Crystal & Case & Theory & Remark & Result \\
\hline
Cl-decorated V_N near the interface between Al2O3 and Al0.25Ga0.75N(0001) & 1.5 Å into the Al0.25Ga0.75N from interface 1, the Ga face, (0001), of Al0.25Ga0.75N against Al2O3 & r2SCAN & one site in one model; the defect moves or rebonds away from this site; not checked against measurements & passivation reaction energy Er (products minus reactants) using Cl2 molecules as the reference, with the Fermi level halfway between the Al0.25Ga0.75N band edges -0.64 eV; ΔE_pass for HCl → 1/2 H2 passivation (exothermic < 0), EF at midgap of Al0.25Ga0.75N 0.33 eV \\
O vacancy with added Cl near the interface of nitrided SiO2 on the polar faces of 4H-SiC & 0.9 Å into the amorphous SiO2 from interface 1, the Si face, (0001), of 4H-SiC against nitrided SiO2 & r2SCAN & one site in one model; not checked against measurements & passivation reaction energy referenced to Cl2 molecules, with the Fermi level at midgap of 4H-SiC (negative = exothermic) -1.79 eV; defect passivation reaction energy from HCl evolving 1/2 H2, exothermic negative, EF at midgap of 4H-SiC -0.82 eV \\